Calculated properties

crystal; theory; remark; reaction energy (electronic) [eV]; ΔG_rxn (200 °C, each gas at 1 bar) [eV]; ΔG_rxn (300 °C, each gas at 1 bar) [eV]; ΔG_rxn (400 °C, each gas at 1 bar) [eV]
reaction CoCp(CO)2(g) + 2 AlH(CH3)2(g) → CoAl(s) + AlCp(g) + 1/2 C2H4(g) + 2 CO(g) + 3 CH4(g); optB88-vdW//rev-vdW-DF2; this method missed its lab check, putting depositions too far uphill; -1.00; -2.57; -2.92; -3.24